Calculated properties

| Formula | Space group | System | Theory | Remark | Result |
|---|---|---|---|---|---|
| ScTa3V2Fe12 | I-4m2, No. 119 | - | r2SCAN meta-GGA | the magnetic order is undecided | magnetization M 1.46 Bohr magnetons per atom |
| IrWSe5 | P2_1, No. 4 | - | r2SCAN+rVV10 | - | magnetization M 0.00 Bohr magnetons per atom |
| Ti6IrCu | P2_1/m, No. 11 | - | r2SCAN meta-GGA | - | crystallographic density Dx 7.18 g/cm^3; formation energy ΔEcp relative to the most competing phases 5 meV atom⁻¹; cohesive energy Ec 5.24 eV atom⁻¹; electronic density of states at the Fermi level N(EF) 0.73 per eV per atom |
| Mn3WN4 | P-43m, No. 215 | - | r2SCAN meta-GGA | - | maximum on-site magnetic moment 3.73 μB; magnetic polarization J 0.00 T; energy gain of the FM state over the most stable alternative spin configuration -380 meV per magnetic atom |
| CsFeO2 | Pnma, No. 62 | - | r2SCAN+U | - | energy gain of the FM state over the most stable alternative spin configuration -360 meV per magnetic atom |
| Cs2TlGaO4 | I-4, No. 82 | - | r2SCAN meta-GGA | - | enthalpy of formation -1.52 eV atom⁻¹ |
| LaCo2 | I4_1/amd, No. 141 | - | r2SCAN meta-GGA | - | shear modulus of elasticity 27 GPa; Young's modulus of elasticity 74 GPa |
| Sn3Si3Bi | P3, No. 143 | - | r2SCAN meta-GGA | - | magnetization M 0.00 Bohr magnetons per atom |
| Ti2MoFe6 | R-3m | - | r2SCAN meta-GGA | - | enthalpy of formation -0.06 eV atom⁻¹ |
| VMoF8 | P21/c | - | r2SCAN+U+rVV10 | - | enthalpy of formation -2.80 eV atom⁻¹ |
| La2MnGa10 | I4/mmm, No. 139 | - | r2SCAN meta-GGA | - | V/N 19.5 Å³/atom |
| YFe4Si2 | Pnnm | (120) surface | r2SCAN meta-GGA | - | surface formation energy 1.90 J/m2 |
| InGe2 | P-3m1, No. 164 | - | r2SCAN meta-GGA | - | V/N 24.7 Å³/atom |
| Cu3InAlBi3 | P-1 | no spin | r2SCAN+rVV10 | - | V/N 23.4 Å³/atom |
| Ni5O4(AsO4)2 | C2, No. 5 | - | r2SCAN+U | - | crystallographic density Dx 5.22 g/cm^3; formation energy ΔEcp relative to the most competing phases 96 meV atom⁻¹ |
| Fe11Ti4O24 | Cc, No. 9 | - | r2SCAN+U | - | maximum on-site magnetic moment 3.93 μB; magnetic polarization J 0.93 T; energy gain of the FM state over the most stable alternative spin configuration -84 meV per magnetic atom |